DFT (LDA) predicts that Cs2MoBr6 in Fm-3m has an electronic density of states near the Fermi level (within about 0.4 eV) of 0.433 states/eV per atom, a spin polarization P close to the Fermi level of 96.67 % and a highest spin magnetic moment among all atomic sites of 1.688 μB. BLYP gives ruthenium diboride in Pmmn, orthorhombic an electronic density of states near the Fermi level (within about 0.4 eV) of 0.258 states/eV per atom. DFT (r2SCAN) gives AsCCr3 in Cmcm, orthorhombic (remark: not the ground state) an electronic density of states near the Fermi level (within about 0.4 eV) of 0.762 states/eV per atom, a spin polarization P close to the Fermi level of 18.93 % and a highest spin magnetic moment among all atomic sites of 1.439 μB. optB88-vdW gives phosphorus at the tellurium position (site 2 of 2) in SnTe2Y3 in C2/c, monoclinic (on 1 of 12 sublattice sites) an electronic density of states near the Fermi level (within about 0.4 eV) of 0.310 states/eV per atom.